crystal; space group; theory; workfunction [eV]
SrAuIn(1 0 1) surface; Pnma; r2SCAN; 2.5